DFT results

r2SCAN predicts that AgBiOS [Pcca] has a dNN(Bi–O) of 2.32 Å and a dNN(Ag–S) of 2.48 Å.
r2SCAN gives Ti4Ga3Al [Pmmm] a dNN(Ga–Al) of 2.78 Å, a minimum Ti–Ti interatomic distance of 2.78 Å and a dNN(Ti–Ga) of 2.79 Å.
r2SCAN predicts that rubidium carnallite (RbMgCl₃·6H₂O) has a dNN(O–H) of 0.97 Å, a dNN(Mg–O) of 2.05 Å, a dNN(H–Cl) of 2.17 Å and a dNN(Rb–Cl) of 3.31 Å.
r2SCAN predicts that SrCuN [Pnma] has a dNN(Cu–N) of 1.84 Å and a dNN(Sr–N) of 2.62 Å.
r2SCAN predicts that ZrNiRhIr [Pmmm] has a dNN(Ni–Ir) of 2.72 Å and a dNN(Zr–Rh) of 2.72 Å.
r2SCAN predicts that Ba2Sr [Immm] has a minimum Ba–Ba interatomic distance of 4.31 Å and a minimum Sr–Sr interatomic distance of 4.31 Å.
r²SCAN+rVV10 predicts that UP2S7 [Fddd] has a dNN(P–S) of 2.00 Å and a dNN(U–S) of 2.81 Å.
r²SCAN+U predicts that NH₄FeMo₂O₈ [Pnma] has a dNN(N–H) of 1.02 Å, a dNN(Mo–O) of 1.71 Å and a dNN(Fe–O) of 1.99 Å.
r2SCAN gives La2Cu3InGe4 [P-4m2] a dNN(Cu–Ge) of 2.40 Å, a dNN(In–Ge) of 2.68 Å and a dNN(La–Ge) of 3.25 Å.
r2SCAN predicts that FrK₂F₃ [P3̄m1] has a dNN(K–F) of 2.71 Å and a dNN(Fr–F) of 3.01 Å.
r2SCAN gives CeAg₂UO₂Te₂ [P4mm] a dNN(U–O) of 2.38 Å, a dNN(Ce–O) of 2.40 Å and a dNN(Ag–Te) of 2.90 Å.
r2SCAN gives BaSr₂In [Immm] a dNN(Sr–In) of 3.42 Å and a dNN(Ba–In) of 3.86 Å.